| Compound | Symmetry | Case | Theory | Remark | Result | experiment |
|---|---|---|---|---|---|---|
| Heusler Co2MnSi | Fm-3m, #225 | +2.4% equibiaxial strain in (001) | PBEsol | - | electronic DOS in a window of about ±0.2 eV centered on the Fermi energy 0.312 states/eV per atom; Fermi-surface average of vF 5.009 10⁵ m/s; degree of spin polarisation around EF 96.76 %; maximum site-projected spin moment 2.867 μ_B; strain energy Es 12.39 meV/atom; mean in-plane stress σ∥ (positive = tensile) 7.525 GPa | unstrained Co2MnSi (Heusler, Fm-3m): ordered moment 3.57 μB (for Mn) |
| AlRuCrHf | F-43m, #216 | up-up-down-down spin configuration | SCAN+rVV10 | - | magnetic moment per atom 0.0 μ_B/atom | - |
| HgGe2O5 | P-1, #2 | - | PBEsol | doubtful | reciprocal of the direction-averaged inverse hole effective mass 2.907 m₀ | - |
| Nb6Re | R-3 | - | TM | - | electronic DOS in a window of about ±0.2 eV centered on the Fermi energy 0.986 states/eV per atom | - |